First-principles data

Zr₆Al₂GaN₃ (zirconium aluminum gallium nitride) (C2/m) was studied in r2SCAN, where its shear sound speed (polycrystalline) equals 3.742 km s⁻¹ and its Debye temperature from elastic constants equals 488.3 K. Within SevenNet-0 (machine-learned potential), Nb5VNi2 (P-4m2) is found to have a shear sound speed (polycrystalline) of 2.210 km s⁻¹ and a Debye temperature from elastic constants of 295.6 K. Cu4HfZrTe6 (Cm) was studied in MACE-MPA-0 (machine-learned potential), where its shear sound speed (polycrystalline) equals 1.614 km s⁻¹ and its Debye temperature from elastic constants equals 181.1 K. Bi₄YIn₃O₁₂ (bismuth yttrium indium oxide) (P1) was studied in MACE-MPA-0 (machine-learned potential), where its shear sound speed (polycrystalline) equals 2.253 km s⁻¹ and its Debye temperature from elastic constants equals 303.8 K. intermetallic CoNiCu₂ (C2/m) was studied in EAM (force field), where its shear sound speed (polycrystalline) equals 2.674 km s⁻¹ and its Debye temperature from elastic constants equals 394.0 K. Within PET-OMat-S (machine-learned potential), intermetallic Ta₈VCr₃Fe₄ (P4/mmm) is found to have a shear sound speed (polycrystalline) of 2.454 km s⁻¹ and a Debye temperature from elastic constants of 335.3 K. Ag6ZrSnSe8 (Amm2) was studied in PET-OMat-S (machine-learned potential), where its shear sound speed (polycrystalline) equals 1.183 km s⁻¹ and its Debye temperature from elastic constants equals 131.9 K. Within PET-OMat-S (machine-learned potential), intermetallic Sr₄Mg₄Ga₃Sn (Pm) is found to have a shear sound speed (polycrystalline) of 2.166 km s⁻¹ and a Debye temperature from elastic constants of 234.8 K.